Formula & Space group & Functional & Shortest Ni–Cl bond length [angstrom] & Shortest Tl–Cl bond length [angstrom] \\
\hline
NiTl2Cl5 & P4/mmm, no. 123 & r2SCAN+U+rVV10 & 2.25 & 3.32 \\